Calculations on one K atom on free-standing monolayer 1H-WS2 with two neighbouring S vacancies in the upper face with HSE06+rVV10 on r²SCAN+rVV10 geometries (remark: not checked against measurements) yield an out-of-plane diffusion barrier across the sheet from the top side, from the landing site of 9.57 eV and an E_a for penetration of the sheet from below, from the landing site of 9.80 eV.
Calculations on Al(CH2CHCH2)(CH3) adsorbed on Al/Ir-terminated IrAl(110) with RPBE//rev-vdW-DF2 (remark: the same calculation in rev-vdW-DF2 missed its lab check) yield a ΔE_f (vs. Al(s), CH4(g), H2(g)) of 2.66 eV.